Calculated properties

At the r2SCAN+rVV10//rev-vdW-DF2 level, the reaction CH2F2* → CHF2* + H* on Rh(111) (remark: the same calculation in rev-vdW-DF2 missed its lab check; the slab's lower magnetic state isn't used) shows an ETS − EIS, with the adsorbed reactant as initial state of 0.61 eV and an apparent activation barrier, referenced to the gas-phase reactant of 0.27 eV.
According to r2SCAN+rVV10//rev-vdW-DF2, the reaction Rh(acac)(CO)* → Rh(acac)* + CO* on Al/Rh-terminated RhAl(110) (acac: acetylacetonate) (remark: the same calculation in rev-vdW-DF2 missed its lab check; an earlier saddle may be higher) has an ETS − EIS, with the adsorbed reactant as initial state of 0.43 eV.
At the r2SCAN+rVV10 level, a surface Hf atom (bonded to 6 O, and to N of the adsorbate; 0.8 Å below the adsorbate-free surface's top heavy atom; one of 2 alike) beside intact adsorbed Hf(NEtMe)4 on bare monoclinic HfO2(-111) (coverage 0.76 per nm²) shows a smallest bonded Hf–O distance of 2.06 angstrom, a maximum Hf–O bond length of 2.33 angstrom and an interatomic distance of the Hf-N bond (substrate to adsorbate) of 2.30 angstrom.
At the r2SCAN+rVV10 level, layered hexagonal (held flat) Al0.75Sc0.25N with Ca on 6.25% of the cation sites and compensating vacancies on 2.08% of the N sites (stress-free, one quasi-random Al33Sc12Ca3N47 cell) shows a cell volume divided by the number of cation sites of 22.03 Å^3 and an axial ratio c/a of 1.249.
According to RPBE-D3//r2SCAN+rVV10, SiH4 adsorbed on Si(100)-(2×1), with one H on each dimer atom (coverage 0.85 per nm², intact) (remark: not checked against measurements) has an Ead (negative values indicate attraction to the surface) of -0.18 eV.
According to r2SCAN-D4/SMD//B3LYP-D4, the aqueous GeH2(SiH3)-SiH3 + HCl reaction (Ge–Si cleavage, SiGe cluster model) (3 extra explicit H2O, [preassociated etchant] = 1 M, direct route, no adduct) (remark: this method missed its lab check; the change with temperature is unreliable; ωB97M-V's barriers for Ge and SiGe are far above those from measured etch rates) has a decadic logarithm of the Eyring–Polanyi rate per bond in s⁻¹ at 80 °C with the pre-formed etchant complex at 1 mol dm⁻³ of -11.0.
At the r²SCAN level, a Zn atom (bonded to 4 O and 1 H; to 4 O without the defect; 1.77 Å from the defect) at interstitial H (charge -1; as H on metal; nearest metals Ga at 1.6 Å, Zn at 1.8 Å, Ga at 3.0 Å, Zn at 3.2 Å and Ga at 3.3 Å) in low-density a-InGaZnO4 model with ρ = 5.24 g·cm⁻³ (remark: such values missed their lab check; a learned potential made the glass; usually not the lowest form at this charge) shows a zinc-67 quadrupolar coupling C_Q of 28.7 MHz and an EFG tensor asymmetry of 0.11.
At the HSE level, oxygen on the carbon site in 4H-SiC (global-minimum configuration found for each charge state) (remark: not checked against measurements) shows a defect relaxation volume for q = 0 of 2.5 Å^3, a rate of change of formation energy with (001) in-plane biaxial tensile strain at charge 0 of -28 meV/%, a minimum ∂E_form/∂ε over orientations, uniaxial tension along [100] with lateral relaxation, charge state 0 of -77 meV/% and a dE_f/dε for uniaxial stress ∥ [100] (ε > 0 in tension, q = 0, max. over orientations) of 121 meV/%.
At the B2GP-PLYP-D3(BJ)//ωB97X-D3(BJ) level, gaseous Zr(NEtMe)2⁻ (doublet, anion of: bis(ethylmethylamido)zirconium) (remark: spin-contaminated) shows an electronic energy of the quartet relative to the doublet of 0.51 eV.
According to PBE0-D3(BJ)//ωB97X-D3(BJ), the gas-phase dissociative electron attachment e⁻ + Mg(iPr)Cl → MgCl⁻ + iPr (remark: not checked against measurements) has a reaction threshold energy from thermochemistry at 0 K of 0.48 eV.
At the HSE06 + Boltzmann transport with a constant mean free path level, CsCl-type CaCd (after r2SCAN structural relaxation) (remark: the same calculation in r2SCAN missed its lab check) shows an ordinary Hall coefficient for ωcτ ≪ 1 at 295 K (RH < 0 for electrons) of 0.383 ×10⁻¹⁰ m³/C.
According to HSE06-D3//r2SCAN+rVV10, AlMe3 adsorbed on fluorinated anatase TiO2(001), with 4.7 terminal F per nm² (molecular adsorbate, areal density 0.78 nm⁻²) (remark: not checked against measurements; the real surface's reconstruction is left out; counts from the monomer, though the vapour can be largely dimers; at best metastable, as a reacted form is lower in r2SCAN+rVV10) has an Ead (negative values indicate attraction to the surface) of -1.43 eV.
According to PBE0-D3(BJ), gaseous GeF4(PH3) has a permanent dipole moment of 4.95 D, a HOMO level of -9.11 eV, a calculated HOMO–LUMO gap of 7.58 eV, a ZPE of 94.7 kJ/mol, a standard molar entropy at 298 K of 392 J/(mol K) and a harmonic IR peak position of the most intense band of 750 cm⁻¹.
At the rev-vdW-DF2 level, the reaction SiF3* → SiF2* + F* on Si-terminated PtSi(011) (axes b < a < c) shows a r(Si···F) of the scissile bond in the transition structure of 2.44 angstrom, a TS imaginary mode frequency with a frozen slab (absolute value) of 48 cm⁻¹, a net atomic Bader charges summed over the adsorbate in the transition state of -0.36 e and a ΔE_ZPE‡ for the forward reaction of -0.04 eV.
According to optB88-vdW//rev-vdW-DF2, BCl3* → BCl2* + Cl* on Mo(321) precovered with 23.4 B/nm² (periodic surface cell of 1.11 square nanometres) (remark: the same calculation in rev-vdW-DF2 missed its lab check on clean surfaces' barriers; the surface itself rearranges; the layer rearranges into a lower form than its reference; an adsorbed state may be short-lived; the layer has a lower arrangement that the search missed; the saddle has no imaginary mode on a rigid slab; counts from the reactant's rearranged layer) has an ETS − EIS, with the adsorbed reactant as initial state of 0.02 eV.
At the transition-state theory on HSE06-D3(BJ)//r2SCAN+rVV10 with a ωB97M-V cluster correction level, the etch step (*O)3Si(CH3) + HF(g) + H2O(g) → (*O)2SiF(CH3) + *OH + H2O(g) (HF breaking the Si-O back bond, with H2O as the proton's relay) on amorphous SiO2 surface bearing 4.1 Si-CH3 groups per square nanometer (at the Si atom initially coordinated to three O at 1.61, 1.64 and 1.66 Å and one C at 1.84 Å, breaking the 1.66 Å bond, 1.45 nm² supercell) (remark: r2SCAN+rVV10 missed its lab check on barriers; may include the release of crowding strain; one patch of a glass that a learned potential made; one site of one small amorphous model) shows a log10 k (k in s⁻¹, reaction from the adsorbed state, 25 °C) of -7.7, a log10 k (k in s⁻¹, reaction from the adsorbed state, 250 °C) of 0.0 and a log10 k (k in s⁻¹, reaction from the adsorbed state, 600 °C) of 4.0.
According to HSE, N on O's site in a stack of amorphous Ta2O5 between TiN(001) electrodes (2.1 Å from the electrode's outer plane at interface 1, at a site bonded to 2 Ta + 1 Ti, 8.6×10¹³ per cm²) (remark: one site in one model; only its sign was checked against measurements) has a change in electron barrier height, ΔΦB,n (positive = higher EWF) of 0.05 eV.
At the DLPNO-CCSD(T)/CBS//B3LYP-D4 plus ωB97M-V/SMD solvation level, the reaction in water of the OH⁻ anion with the silicon nitride model compound Si(NH2)3-N(SiH3)2 to break the Si–N bond (extra explicit waters: 3, etchant: 1 M, mechanism: associative) (remark: this method missed its lab check; the change with temperature is unreliable; ωB97M-V's Si-N barriers are far below those from measured etch rates) shows a log10 of the per-bond transition state theory rate in s⁻¹ at 80 °C in 1 M etchant of 1.4.
According to harmonic transition-state theory on rev-vdW-DF2, the elementary step CH2CC* → CH2* + C2* over the Si termination of hexagonal MoSi2(10-11) (remark: this method missed its lab check on barriers; the surface itself rearranges; the barrier may be too low, as DFT didn't follow the whole path) has a base-10 logarithm of the forward reaction rate constant in s⁻¹ at 200 °C of 3.3, a base-10 logarithm of the forward reaction rate constant in s⁻¹ at 300 °C of 4.9, a base-10 logarithm of the forward reaction rate constant in s⁻¹ at 400 °C of 6.1 and a common logarithm of the rate constant of the back reaction in s⁻¹ per site, at 300 °C and unit coverages of 6.1.
According to HSE06 on r2SCAN geometries, a Zn atom (bonded to 4 O at 1.93 to 2.11 Å) in amorphous multicomponent oxide with In, Ga and Zn cations in a mole ratio of 5:1:6 (quenched structure 2, no defects) (remark: such values missed their lab check; a learned potential made the glass) has a zinc-67 quadrupolar coupling C_Q of -22.5 MHz.
At the rev-vdW-DF2 level, the H_Ni defect 0.3 Å beneath the Ni/Si-terminated (111) surface of NiSi (axes b < a < c, H sits at the side of the vacancy, whose formation is included) shows a signed vertical distance of H above the clean slab's top atoms of 1.21 angstrom, a shift of H from its lattice site of 2.28 angstrom, a distance from the hydrogen atom to its nearest silicon neighbor of 1.51 angstrom, a H Bader charge of -0.58 e and a Δr_max (host atoms) of 0.35 angstrom.
At the LC-ωPBE-D3(BJ)/SMD//B3LYP-D4 level, H2SO4-assisted hydrolysis of the Si–O bond in the SiO2 cluster model Si(OSiH3)2(OH)-OSiH3 in aqueous solution (3 extra explicit H2O, [preassociated etchant] = 1 M, associative alternative to the lowest-energy path found) (remark: this method missed its lab check) shows a Gibbs energy of activation at 25 °C taken as the largest increase from the reactants or any preceding minimum of 77.7 kJ/mol.
According to rev-vdW-DF2, the reaction CH3CHCHC* → CH2CHCHC* + H* on Si-terminated ZrSi2(021) (axes c < a < b) (remark: not checked against measurements) has a reaction energy for separately adsorbed reactants and products of -0.15 eV.
According to ωB97X-D3(BJ), the reaction of MoCl4 with SiH4 to form Mo(SiH3)Cl3 and HCl in the gas phase has a new Mo–Si bond length in the first product of 2.46 angstrom, a Mayer bond index for the Mo-Si bond formed in the first product of 1.04, a Hirshfeld charge of Mo in the first product of 0.49 e, a r(H–Cl) for the bond formed in the second product of 1.28 angstrom and a H–Cl Mayer bond order in the second product (new bond) of 0.99.
At the r2SCAN on r2SCAN+rVV10 geometries level, a Si atom (bonded to 3 O of the surface) of reacted SiH2 (split into Si (on O) and 2 × H (on Al)) on bare, unpassivated (0001) surface of the α polymorph of Al2O3 (surface concentration Γ = 0.73 nm⁻²) (remark: other products may be lower) shows a Bader effective charge of silicon in the ground state of 1.67 e, a net Bader charge of the core-ionized silicon atom, core-hole charge included of 1.94 e and a Bader electrons gained by the adsorbate upon core-hole creation (overestimates the charge transfer) of 0.73.
At the DD-PBE0 on HSE06 geometries level, a vacancy of Al in wurtzite AlN in P63mc (charge 0, spin 3/2, about C3v symmetry) shows a total spin population on the Al atoms of 0.01 electrons and a total spin population on the N atoms of 2.99 electrons.
At the RPBE//rev-vdW-DF2 level, an adlayer of atomic H on Co(0001) (0.85 nm² cell) (remark: not checked against measurements) shows a mean energy of formation per adsorbate from H2(g) at 16.5 per nm² of -0.29 eV, a mean energy of formation per adsorbate from H2(g) at 18.8 per nm² of -0.28 eV, a mean energy of formation per adsorbate from H2(g) at 21.2 per nm² of -0.19 eV and a mean energy of formation per adsorbate from H2(g) at 23.5 per nm² of -0.13 eV.
At the r²SCAN level, polar orthorhombic (Pca21) Hf0.5Zr0.5O2 with Ce on 6.25% of the cation sites (ε = +2% (biaxial), (001) film, Hf15Zr15Ce2O64 SQS supercell, uniform P reversal, spacer and polar layers trading places) (remark: the same calculation in r2SCAN+rVV10 missed its lab check; real films switch at far lower fields) shows an intrinsic coercive field from max. dE/dP along the path, forward switching of 21.2 MV/cm and a homogeneous-switching coercive field from the path's steepest slope, backward of 22.8 MV/cm.
At the CCSD(T)//ωB97X-D3(BJ) level, gaseous Ru(NMe2) (name: (dimethylamido)ruthenium) (remark: not checked against measurements) shows an EA_v of 0.78 eV, an adiabatic electron affinity of 0.81 eV and an anion vertical electron detachment energy (VEDE) of 0.81 eV.
According to r2SCAN+rVV10, the reaction Si-CH3 + H2O → Si-OH + CH4 of one molecule with one Si-CH3 bond in methyl-terminated OSG (SiCOH) with Me/Si ≈ 0.67 (Si27C18O45H54 cell) (after reaction at a single typical site (originally: bond length 1.84 Å, attacked Si with 3 O and 1 C neighbors, departing C with 3 H and 1 Si at 110°, 111° and 111° to the bond)) (remark: the glass is a bond-switching model) has a net charge on the attacked Si by Bader partitioning of 3.25 e and an atoms-in-molecules (AIM) net charge of the molecule's oxygen of -1.46 e.
At the optB88-vdW//rev-vdW-DF2 level, the reaction cyclo[C(CH2CH3)CH(O)CHCHCHCH]* → PhEt* + O* on Ru(10-15) (PhEt: ethylbenzene) (remark: not checked against measurements) shows a reaction energy for separately adsorbed reactants and products of -1.44 eV.
At the PBE0-D3(BJ) on r2SCAN+rVV10 geometries level, the reaction Si-C + HCl → Si-Cl + H-C of one molecule with one Si-C bond in hydrogenated amorphous silicon carbonitride (SiCN:H) with 39% H (modelled as Si36N22C28H54) (at one 1.92 Å bond picked for a low transition state, with the attacked Si bonded to 2 N and 2 C, and the leaving C to 1 H and 3 Si at angles of 93°, 102° and 146° to the bond) (remark: not checked against measurements; the glass is a bond-switching model) shows a pre-reactive complex energy relative to the separated reactants (free molecule and empty glass) of -0.36 eV.